Simulation summary

monoclinic Sr₃Ni₂O₆ [C2/m, monoclinic] by r2SCAN+U -> atomic volume 13 Å^3/atom
orthorhombic RbLiFe₂O₄ [Pma2, orthorhombic] by r²SCAN -> total magnetic moment per atom 0.0 μB/atom
Li2MnGeO4 [Pmn21] by r2SCAN+U -> total magnetic moment per atom 0.0 μB/atom
CdMnOF2 [Cmcm] by r2SCAN+U -> atomic volume 12 Å^3/atom
TlAlTi3O8 [R-3m] by r2SCAN+rVV10 -> heat of formation -2.9 eV/atom
monoclinic YMoN₂I₂ [P2₁/m, monoclinic] by HSE -> computed band gap 1.1 eV
Ti6RhIr [P2/m], no spin by GGA-PBE -> theoretical density 7.63 g/cc, cohesive energy E_c 6.09 eV/atom, N(E_F) 1.42 per eV per atom
ScMn2Pt4Ga [Cmmm] by GGA-PBE -> atomic volume 16 Å^3/atom
tetragonal RbAu₄Ge₄ [I4/m, tetragonal] by r²SCAN -> theoretical density 9.27 g/cc, E_compound − E_competing phases 119 meV/atom, cohesive energy E_c 3.35 eV/atom, N(E_F) 0.275 per eV per atom
orthorhombic CaMnAs₂ [Imm2, orthorhombic] by r²SCAN -> largest atomic magnetic moment 3.83 μ_B, μ_0M 0.00 T, absolute spin polarisation at the Fermi level 0.0 %
trigonal LiCrSe₂ [P-3m1, trigonal], double counting: following, kelvin: 600 by PBEsol+DMFT at 600 K -> relative DMFT spectral weight of the magnetic ions at the poorer gap edge (taken as 0 for no gap or a gap set by a wide band) 40 %, mean long-time local moment on chromium in dynamical mean-field theory 3.2 μ_B
tetragonal Cs₄Rb₂Br₃Cl₃ [I4/mmm, tetragonal] by r2SCAN+rVV10 -> heat of formation -2.2 eV/atom
trigonal Mn₅Be₇ [P-3m1, trigonal] by r²SCAN -> atomic volume 10 Å^3/atom
triclinic ScAlCrTiO₆ [P1, triclinic] by r2SCAN+U -> largest atomic magnetic moment 2.44 μ_B, μ_0M 0.00 T, ferromagnetic stabilization energy relative to the lowest competing magnetic order -11.8 meV per magnetic atom
tetragonal Fe₂CoAl₂ [I4/mmm, tetragonal] by r²SCAN -> computed band gap 0.0 eV
CsCoF4 [P4/mmm] by GGA-PBE -> largest atomic magnetic moment 2.85 μ_B, μ_0M 0.00 T, ferromagnetic stabilization energy relative to the lowest competing magnetic order -222 meV per magnetic atom